First-principles data

r2SCAN on HSE06 geometries predicts that the N_i-Sc_Ga associate in alpha-GaN (charge 0, spin 1/2, about C1 symmetry, nucleus: Ga with 4 N at 1.91 to 1.95 Å, 2.54 Å from the atom with the most spin) has a ⁶⁹Ga nuclear quadrupole coupling eQV_zz/h of 30.5 MHz and a Voronoi spin population of the atom of 0.030 electrons.